First-principles data

crystal, symmetry, case, method, result
A15 Mo3Ge, -, "cobalt incorporated on the germanium sublattice, 12.5% Co", N12, density of states within about 0.4 eV of the Fermi level 0.591 states/eV per atom
Mg2Cu3Ga, P6_3/mmc, -, DFT-PBEsol, density of states within about 0.4 eV of the Fermi level 0.274 states/eV per atom; shear modulus (Hill average) 63.53 GPa; Young's modulus (Hill average) 157.5 GPa; elastic constant C11 189.6 GPa; elastic constant C12 53.81 GPa; elastic constant C13 51.65 GPa
Ti2Ni3, Cmcm, -, DFT-HSE06, density of states within about 0.4 eV of the Fermi level 0.456 states/eV per atom
IrCuAl2, Cmme, "neutral copper on the aluminum site (14-fold site), 32-atom cell", DFT-r2SCAN, density of states within about 0.4 eV of the Fermi level 0.180 states/eV per atom
Y6PtIn2, P-62m, -, DFT-r2SCAN, density of states within about 0.4 eV of the Fermi level 1.236 states/eV per atom
TaRhNi2, Amm2, "neutral missing rhodium atom, 32-atom cell", AM05, density of states within about 0.4 eV of the Fermi level 0.512 states/eV per atom
YRuP, P-62m, "neutral Ru vacancy, 27-atom cell", DFT-r2SCAN, density of states within about 0.4 eV of the Fermi level 0.300 states/eV per atom
BaInAuGe2, I4mm, "gallium incorporated on the germanium sublattice, 1 in 10", DFT-HSE06, density of states within about 0.4 eV of the Fermi level 0.325 states/eV per atom
Zr2Si, I4/mcm, "Sb substituting for Si, 1 in 8", r2SCAN+SOC, density of states within about 0.4 eV of the Fermi level 0.493 states/eV per atom
MgRu2Ge2, P4/mbm, "neutral Ru-on-Mg antisite, 30-atom cell", DFT-r2SCAN, density of states within about 0.4 eV of the Fermi level 0.431 states/eV per atom
BaIrSnGe, P4/nmm, -, SOGGA, density of states within about 0.4 eV of the Fermi level 0.435 states/eV per atom
ordered Ta0.5Nb0.5Au2, Cmmm, -, DFT-HSE06, density of states within about 0.4 eV of the Fermi level 0.220 states/eV per atom; energy of mixing from NbAu2 and TaAu2 in the P6/mmm structure -6.366 meV/atom